{"formula": "CdSnSbAs", "sg": "Cc", "xc": "r²SCAN+rVV10", "mean force-constant self-term for Cd [N/m]": 83, "mean force-constant self-term for Sn [N/m]": 147, "mean force-constant self-term for Sb [N/m]": 127, "mean force-constant self-term for As [N/m]": 138}
{"formula": "BiCuLa₂S₅", "sg": "Pnma", "xc": "DFT-r2SCAN", "mean force-constant self-term for La [N/m]": 105, "mean force-constant self-term for Bi [N/m]": 109, "mean force-constant self-term for Cu [N/m]": 53, "mean force-constant self-term for S [N/m]": 94}
{"formula": "B₁₂BaH₁₂", "sg": "P31c", "xc": "DFT-r2SCAN", "mean force-constant self-term for Ba [N/m]": 70, "mean force-constant self-term for B [N/m]": 445, "mean force-constant self-term for H [N/m]": 151}
{"formula": "Nb₂O₆Ra", "sg": "P2₁/c", "xc": "DFT-r2SCAN", "mean force-constant self-term for Ra [N/m]": 96, "mean force-constant self-term for Nb [N/m]": 500, "mean force-constant self-term for O [N/m]": 207}
{"formula": "BiClO₂Sr", "sg": "Cmcm", "xc": "DFT-r2SCAN", "mean force-constant self-term for Sr [N/m]": 104, "mean force-constant self-term for Bi [N/m]": 271, "mean force-constant self-term for O [N/m]": 164, "mean force-constant self-term for Cl [N/m]": 27}
{"formula": "Cu(BF4)2", "sg": "C2/m", "xc": "r²SCAN+rVV10", "mean force-constant self-term for Cu [N/m]": 231, "mean force-constant self-term for B [N/m]": 583, "mean force-constant self-term for F [N/m]": 234}
{"formula": "AgAlLa₂Te₅", "sg": "Cmc2₁", "xc": "r²SCAN+rVV10", "mean force-constant self-term for Ag [N/m]": 29, "mean force-constant self-term for La [N/m]": 82, "mean force-constant self-term for Al [N/m]": 125, "mean force-constant self-term for Te [N/m]": 88}
{"formula": "BaO₆RhTe", "sg": "P312", "xc": "DFT-r2SCAN", "mean force-constant self-term for Ba [N/m]": 82, "mean force-constant self-term for Rh [N/m]": 568, "mean force-constant self-term for Te [N/m]": 657, "mean force-constant self-term for O [N/m]": 220}
{"formula": "NiCo(TeO3)2", "sg": "C2", "xc": "r²SCAN+U", "mean force-constant self-term for Ni [N/m]": 190, "mean force-constant self-term for Co [N/m]": 187, "mean force-constant self-term for Te [N/m]": 446, "mean force-constant self-term for O [N/m]": 211}
{"formula": "Ag₂O₁₁Ta₄", "sg": "R3̄c", "xc": "DFT-r2SCAN", "mean force-constant self-term for Ag [N/m]": 30, "mean force-constant self-term for Ta [N/m]": 459, "mean force-constant self-term for O [N/m]": 231}
{"formula": "NbP2S8", "sg": "P-4n2", "xc": "DFT-r2SCAN", "mean force-constant self-term for Nb [N/m]": 350, "mean force-constant self-term for P [N/m]": 367, "mean force-constant self-term for S [N/m]": 173}
{"formula": "N₄Ti₃V", "sg": "Pm3̄m", "xc": "DFT-r2SCAN", "mean force-constant self-term for Ti [N/m]": 194, "mean force-constant self-term for V [N/m]": 201, "mean force-constant self-term for N [N/m]": 245}
{"formula": "γ′-GaSe", "sg": "R-3m", "xc": "r²SCAN+rVV10", "mean force-constant self-term for Ga [N/m]": 152, "mean force-constant self-term for Se [N/m]": 132}
{"formula": "La₂O₇ScTa", "sg": "Imma", "xc": "DFT-r2SCAN", "mean force-constant self-term for La [N/m]": 194, "mean force-constant self-term for Sc [N/m]": 215, "mean force-constant self-term for Ta [N/m]": 443, "mean force-constant self-term for O [N/m]": 179}
{"formula": "CdO", "sg": "P6₃mc", "xc": "DFT-r2SCAN", "mean force-constant self-term for Cd [N/m]": 143, "mean force-constant self-term for O [N/m]": 151}
{"formula": "CaAl2Si2-type As₂BaCd₂", "xc": "r²SCAN+rVV10", "mean force-constant self-term for Ba [N/m]": 70, "mean force-constant self-term for Cd [N/m]": 68, "mean force-constant self-term for As [N/m]": 101}